DFT results

When a (10-10)-oriented surface of intermetallic Zr2VCo3 (P6_3/mmc) (13.0-Å-thick slab) is calculated with DFT (r2SCAN), the mean nearest-neighbour (NN) spacing is 2.491 angstrom, the vertical distance between the film's topmost and bottommost nuclei is 11.70 angstrom and the min. internuclear distance is 2.294 angstrom.
We ran PET-OMAD-S (machine-learned potential) on a (010)-oriented surface of Sc2Se3 (scandium(III) selenide) (Fddd) (5.4-Å-thick slab) and found that its surface energy is 0.46 J/m^2.
When a (101)-oriented surface of intermetallic PtCu2 (I4_1/amd) (10.9-Å-thick slab) is calculated with DFT (r2SCAN), the vacuum work function is 4.98 eV.
When the point defect Au_Zr in 1T-zirconium ditelluride (1 of 9 replaced) is calculated with r2SCAN+rVV10, the substitutional energy is 4.13 eV.